Calculated properties

HSE06 ΔSCF on r2SCAN+rVV10 geometries run on hydroxylated hexagonal La₂O₃(0001) surface at a coverage of 10.0 OH nm⁻², B atom (in B2H6; bonded to 3 H, and to O of the surface) of reacted B2H6 (rearranged), at a coverage of 0.83/nm² (remark: its lab check passed, but had no case like this; one of several forms of this termination; the surface is metastable, as it has a lower form; other products may be lower; a little less sure, as it converged slowly) finished: binding energy Eb of the boron 1s level with respect to the vacuum level of the surface without adsorbates (calibrated to one measured line) = 193.62 eV
r2SCAN ΔSCF on r2SCAN+rVV10 geometries run on clean TiN(100), B atom (in B2H5; bonded to 4 H and B) of the adsorbed product of the step B2H6 → H* + B2H5* (B2H6 dissociates at its B-H bond), at a coverage of 0.86/nm² (remark: its lab check passed, but had no case like this; the product may have lower forms) finished: B 1s core-level binding energy relative to EF (calibrated against one experimental peak) = 189.74 eV
PBEsol ΔSCF on r2SCAN+rVV10 geometries run on clean Cu₂O(111), B atom (in B2H6; bonded to 3 H, and to O of the surface) of reacted B2H6 (rearranged), at a coverage of 0.81/nm² (remark: its lab check passed, but had no case like this; another termination may be more stable; the surface is metastable, as it has a lower form; includes a rearrangement of the slab; other products may be lower; less sure, as electrons probably drifted into a level that the hole pulls down) finished: binding energy Eb of the boron 1s level with respect to the vacuum level of the surface without adsorbates (calibrated to one measured line) = 195.20 eV
PBEsol ΔSCF on r2SCAN+rVV10 geometries run on amorphous Si₃N₄ (F: 4.3 nm⁻², NH: 4.3 nm⁻²), B atom (bonded to 3 Cl, and to N of the surface) of intact adsorbed BCl3, at a coverage of 0.86/nm² (remark: its lab check passed, but had no case like this; one small patch, and a learned potential made the glass; the surface is metastable, as it has a lower form) finished: binding energy Eb of the boron 1s level with respect to the vacuum level of the surface without adsorbates (calibrated to one measured line) = 197.21 eV
PBEsol ΔSCF on r2SCAN+rVV10 geometries run on low-cristobalite SiO₂ (101) facet terminated by single silanols at 4.9/nm², B atom (in BBr2; bonded to 2 Br, and to O of the surface) of the adsorbed product of the step O-H* + BBr3 → O-BBr2* + HBr, at a coverage of 0.61/nm² (remark: its lab check passed, but had no case like this; the product may have lower forms) finished: binding energy Eb of the boron 1s level with respect to the vacuum level of the surface without adsorbates (calibrated to one measured line) = 198.79 eV